First-principles data

1. La2MnNi4Ge3 in P-4m2: r2SCAN elastic stiffness C11 195 GPa, elastic stiffness C12 56.1 GPa, elastic stiffness C13 95.4 GPa, elastic stiffness C33 153 GPa, elastic stiffness C44 47.6 GPa, elastic stiffness C66 30.0 GPa
2. Cr2SnTeO8 in Cmmm: r2SCAN+U electron effective mass along b 0.50 m0, electron effective mass along the a axis 0.66 m0, electron effective mass along the c axis 0.89 m0
3. Ba5Eu8Zn4O21 in I4/m: r2SCAN electron density-of-states effective mass 10 m0, electron effective density of states (Nc) at room temperature 8.2e+20 per cm³, separation between the lowest conduction band and the next one of the same spin 0.00 eV, energy distance to the bottom of the conduction band of opposite spin 3.29 eV, hole effective mass 6.4 m0, density of states effective mass of holes 4.8 m0
4. ZrPd7As2 in I4/mmm: r2SCAN electronic DOS at the Fermi energy 0.45 per eV per atom